transition-state theory on rev-vdW-DF2//r2SCAN+rVV10 (no better than guessing on published processes) predicts that the initial uptake of GeCl4 with no inhibitor on bare Si(100), with buckled dimers (p(2×2)) versus amorphous Si3N4 with 4.3 NH2 and 4.3 NH per nm² (precursor at 10 Pa) (remark: this method missed its lab check on sticking probabilities; first steps on ideal surfaces, not a film's selectivity; one patch of a glass that a learned potential made; the slab has a lower form; this approach missed its lab check on selectivity; uptake on bare Si may be too low) has a log10 of the ratio of the uptake rate on bare Si to that on Si3N4 at 400 °C of 2.0, a log10 of the ratio of the uptake rate on bare Si to that on Si3N4 at 500 °C of 1.9 and a log10 of the ratio of the uptake rate on bare Si to that on Si3N4 at 600 °C of 1.9.